- intermetallic TaVAl in Imma: MACE-MPA-0 (machine-learned potential) volume 15.7 Å³ per atom